Calculated properties

GaN(0001) with θ(Cl) = 3/4 ML, 1 ML being one per top Ga, one impact of a neutral 15 eV Ar atom, incident along the normal, aimed at a point 0.1 Å from the highest atom, which is Cl, on a line that passes 0.13 Å from Cl 2.1 Å above the top and 0.40 Å from Ga at the top, slab at 0 K, depths below the host's highest atom, negative above it by r2SCAN molecular dynamics (remark: one trajectory, not a mean) -> distance between the projectile and the closest atom at time 76.6 fs 3.27 Å, distance between the projectile and the closest atom at time 95.7 fs 3.83 Å, distance between the projectile and the closest atom at time 115.4 fs 4.07 Å
gaseous Rh(iPr-amd)(C2H4), name: (N,N'-diisopropylacetamidinato)(ethylene)rhodium by G0W0@ωB97X-D3(BJ)//ωB97X-D3(BJ) (remark: not checked against measurements) -> IE of occupied level 7, numbered from the top with degenerate levels merged 11.2 eV, IE of occupied level 8, numbered from the top with degenerate levels merged 11.4 eV, IE of occupied level 9, numbered from the top with degenerate levels merged 12.2 eV, IE of occupied level 10, numbered from the top with degenerate levels merged 12.3 eV, IE of occupied level 11, numbered from the top with degenerate levels merged 12.6 eV, IE of occupied level 12, numbered from the top with degenerate levels merged 12.8 eV
amorphous Ga-Zn-O with Ga:Zn = 5:1, Ga atom (with a share of the trapped electrons; neighbours O at 1.86, 1.90 and 1.95 Å; nearest metal Ga at 2.46 Å; 1.48 Å from the defect) at an O vacancy with one H 2.1 Å away (charge -1; as H on metal; the missing O was bonded to 3 Ga; the metals nearest to the vacant site are Ga at 1.5 Å, Ga at 1.7 Å, Ga at 2.5 Å, Ga at 3.5 Å and Zn at 3.5 Å) by LAK ΔSCF on r2SCAN geometries (remark: not checked against measurements; a learned potential made the glass; metals trap two of the electrons; without the cell's charged background, about 0.2 eV higher per unit of positive charge) -> Ga 2p core-level shift (CLS) from the mean Ga binding energy in the pristine film -0.61 eV
wurtzite AlN, complex of an oxygen dopant on a nitrogen site and a silicon dopant on an aluminum site, charge -1, spin 1/2, about Cs symmetry, nucleus: Si with 3 N at 1.83 to 1.96 Å, part of the defect and with the most spin by DD-PBE0 on HSE06 geometries (remark: the isotropic part lacks core polarization) -> ²⁹Si isotropic hf coupling (A_xx + A_yy + A_zz)/3 134 MHz, ²⁹Si anisotropic hyperfine parameter b (with A∥ = a + 2b) -26.1 MHz
the reaction CH3CCHCCH* → CH2CCHCCH* + H* on Al-terminated NiAl(100) by rev-vdW-DF2 (remark: not checked against measurements) -> reaction energy at infinite separation of the adsorbed species -0.02 eV
Zn at the Ru(0001)/N-terminated wurtzite AlN(0001̄) coincidence interface, one solute atom per 0.76 nm², matched at 4:3 surface cells, rotated by 30°, AlN strained by 0.5% and 0.5% by r2SCAN meta-GGA (remark: this method missed its lab check; an idealized interface, with no sites tried inside the AlN; includes a transfer of charge that parted faces wouldn't have) -> change in ideal work of separation per segregant atom, Rice-Wang thermodynamic model, segregant on the AlN fracture surface (negative if embrittling) -1.60 eV, solute-induced change in the work of separation per unit area, with the solute left on the AlN fracture surface -0.34 J m-2
H-decorated V_Ga near the Al₂O₃/GaN(0001) interface, 3.4 Å into the GaN from interface 1, the Ga face, (0001), of GaN against Al2O3 by HISS (remark: one site in one model; the defect moves or rebonds away from this site; includes a wider rearrangement of the stack; an unsure charge correction; the same calculation in HSE06 missed its lab check) -> energy of the +5/+4 transition level relative to the valence-band edge of GaN 0.05 eV
GaP (F4̄3m), C replacing Ga at the coherent twin interface with (111) twin plane, a rotation twin, charge +1, relative to its site in the bulk on the polar fault's lower-energy side by PBEsol on rescaled r2SCAN geometries (VASP) (remark: not checked against measurements; uncertain by about 0.005 eV from the potential step across the fault) -> E_site (hexagonal stacking, 1.2 Å from the fault midplane toward the anion face) 0.037 eV, E_site at d = 2.0 Å from the fault center (cation-face side, cubic layer) -0.035 eV
single germanium vacancy near the boundary between SiO₂ and (001) Si₀.₅Ge₀.₅ pseudomorphically strained to silicon, 2.1 Å into the Si0.5Ge0.5 from interface 1, at a site bonded to 2 Ge + 2 Si, Fermi level at the VBM of Si0.5Ge0.5, against Ge by HSE06 hybrid DFT (remark: one site in one model; the defect moves or rebonds away from this site; includes a wider rearrangement of the stack; its rebonding leaves an atom further out short of a bond; not checked against measurements) -> ΔH_f (q = 0) 1.75 eV
reaction in which gaseous IrF₆ and Al(N(CH₃)₂)3 swap ligands to produce gaseous Ir(N(CH₃)₂)F₅ and Al(N(CH₃)₂)2F by ωB97M-V//ωB97X-D3(BJ) (remark: not checked against measurements; spin-contaminated; strong spin-orbit coupling is left out) -> ΔH_r(T = 298 K) -294.5 kJ/mol, reaction Gibbs energy Δ_rG at 100 °C and 1 bar -307.9 kJ/mol, reaction Gibbs energy Δ_rG at 200 °C and 1 bar -311.5 kJ/mol, reaction Gibbs energy Δ_rG at 300 °C and 1 bar -315.2 kJ/mol, reaction Gibbs energy Δ_rG at 400 °C and 1 bar -318.9 kJ/mol
C (Fd-3m), B on C's site next to Mg on C's site, charge +1, C3v symmetry by HSE06 at r2SCAN's lattice -> average B–C bond length over 3 bonds to the defect B 1.525 Å
SiH₃(NiPr₂)/Ti(0001), clean surface, coverage 0.84 per nm², intact by r2SCAN+rVV10 (remark: the slab's magnetism is unchecked; the slab's magnetism is probably much exaggerated; at best metastable, as a reacted form is lower in r2SCAN+rVV10) -> shortest nonbonded H···Ti distance between adsorbate H and surface Ti 2.67 Å, maximum change in Si–H bond length upon adsorption -0.011 Å, maximum change in C–H bond length upon adsorption 0.010 Å
HfSiO₄ (I4₁/amd), complex of a lanthanum dopant on a hafnium site and a vacant oxygen site, charge 0, spin 1/2, about Cs symmetry, nucleus: Si with 3 O at 1.61 to 1.62 Å, with the most spin by DD-PBE0 on HSE06 geometries (remark: this charge is never the stable one; the isotropic part lacks core polarization) -> ²⁹Si isotropic hf coupling (A_xx + A_yy + A_zz)/3 -545 MHz, ²⁹Si anisotropic hyperfine parameter b (with A∥ = a + 2b) -44.0 MHz
short-circuited W(110)/ZrO₂(001)/W(110) capacitor with a polar Pca2_1 film, 8 cation planes thick, bcc W strained to fit the film, abrupt single-domain model, polarization counted from cubic fluorite, with 1/2 O removed for each outermost cation at its top interface, at the top electrode by LDA on r2SCAN+rVV10 geometries (remark: the same calculation in r2SCAN+rVV10 missed its lab check; includes any change in the interface's bonding) -> ferroelectric modulation of the electron barrier height (polarisation away from minus towards the electrode) 0.03 eV
HCOOH adsorbed on fluorinated β-Ga2O3(010), with 2.9 terminal F and 8.7 bridging F per nm², coverage 0.73 per nm², intact by r2SCAN+rVV10 (remark: the surface is metastable, as it has a lower form) -> shortest O-Ga bond length between adsorbate and surface 2.00 Å, smallest H-acceptor separation among adsorbate-donated O-H···F hydrogen bonds 1.62 Å, maximum change in C–O bond length upon adsorption -0.057 Å, maximum change in O–H bond length upon adsorption 0.029 Å, maximum change in C–H bond length upon adsorption -0.005 Å
a 4-atom Mn cluster on monolayer MoSe2, unreacted with the surface by r2SCAN+rVV10 (remark: this method missed its lab check) -> E_upright/heaped − E_flat -0.16 eV
CoF2(110), reaction Co* + 2 F* + 2 Al(CH3)3(g) → Co vacancy + Co(CH3)2(g) + 2 AlF(CH3)2(g) at a top Co atom (originally bonded to 5 F), 1.25 nm² cell by r2SCAN+rVV10 (remark: this method missed its lab check on which materials etch) -> overall reaction energy, normalized per atom removed 3.10 eV
PtAl₂ (Fm3̄m), phosphorus interstitial migration, at rest P takes a site of Pt and pushes that atom out, under 1 bar of P2, as if the solution stayed dilute and no compound formed by r2SCAN+rVV10 + harmonic transition-state theory on rescaled r2SCAN geometries and vibrations (remark: not checked against measurements; the lowest interstitial has a host atom off its site, which may take a high barrier to reach; in the undisturbed crystal it would dissolve less, bind to vacancies much more strongly and perhaps move faster; reaching this path from the most stable site may cost more; beyond the dilute limit, so only a formal value) -> log10 P (permeability in atoms/m/s, T = 100 °C) 2.2, log10 P (permeability in atoms/m/s, T = 400 °C) 9.4, log10 P (permeability in atoms/m/s, T = 800 °C) 12.8
OsAl (Pm3̄m), freestanding 1.47-nm-diameter nanowire oriented along the [100] direction, 38 atoms per repeat, as Al19Os19 by PBEsol on rescaled r2SCAN geometries (remark: functionals differ widely on its moments) -> g(E_F), electronic density of states per atom at the Fermi level 0.923 states/(eV atom)
initially pristine α-MoO₃(010) with HF adsorbed at 5.4 nm⁻², removal of one surface atom as H2O(g), 1.29 nm² cell by rev-vdW-DF2//r2SCAN+rVV10 (remark: not checked against measurements; a rebuilt layer, which a real surface needn't reach; an upper bound; the slab may be too thin) -> ΔE_removal at the most favorable site found, with any ligands drawn from the surface 0.86 eV
gaseous MoO, name: molybdenum monoxide by G0W0@ωB97X-D3(BJ)//ωB97X-D3(BJ) (remark: not checked against measurements) -> IE of occupied level 7, numbered from the top with degenerate levels merged 12.9 eV, IE of occupied level 8, numbered from the top with degenerate levels merged 12.9 eV, IE of occupied level 9, numbered from the top with degenerate levels merged 27.1 eV
Al diffusing through the bulk of bcc Mo by r2SCAN meta-GGA (remark: this method missed its lab check) -> excess energy of Al on a substitutional site over the most favorable Al configuration there 0.00 eV, substitutional aluminum–molybdenum vacancy pair energy relative to the most stable aluminum state there 2.97 eV
(CH₃)₂NNH₂* → CH₃N(CH₂)NH₂* + H* on Ru(0001) precovered with 9.8 NH/nm², 1.02 nm² cell by harmonic transition-state theory on rev-vdW-DF2 (remark: this method missed its lab check on clean surfaces' barriers; the layer rearranges into a higher form than its reference, and a lower one may exist; may be too fast, as any rise to the separated fragments isn't counted) -> log10 of the rate constant of the forward reaction in s⁻¹ at 200 °C 1.8, log10 of the rate constant of the forward reaction in s⁻¹ at 300 °C 3.4, log10 of the rate constant of the forward reaction in s⁻¹ at 400 °C 4.6, log10 of the reactive sticking coefficient at 300 °C, neglecting site blocking by the layer -7.7
amorphous In-Zn-O with In:Zn = 1:1, Zn atom (neighbours O at 1.93, 1.97 and 2.06 Å; H at 1.70 Å; nearest metal Zn at 2.79 Å; 1.7 Å from the defect) at an O vacancy holding two H (charge +2; as one H on metal and a hydroxyl; the missing O was bonded to 2 In and 2 Zn; nearest metals Zn at 1.9 Å, In at 2.1 Å, Zn at 2.6 Å, In at 3.0 Å and In at 3.6 Å) by r2SCAN meta-GGA (remark: such values missed their lab check; a learned potential made the glass; the sign means little, as η is near 1) -> C_Q(⁶⁷Zn) 13.0 MHz, asymmetry η_Q of the quadrupole coupling tensor 0.95